DFT results

formula, space group, method, result
Sr₃In₂Ge, "Cmcm, orthorhombic", r2SCAN meta-GGA, avg. Bader charge (Sr) 1.33 e; avg. Bader charge (In) -1.17 e; avg. Bader charge (Ge) -1.65 e
RbCrUO₆(NO₃), "P2₁/c, monoclinic", r2SCAN meta-GGA, avg. Bader charge (Rb) 0.93 e; avg. Bader charge (Cr) 2.21 e; avg. Bader charge (U) 3.08 e; avg. Bader charge (N) 0.90 e; avg. Bader charge (O) -0.79 e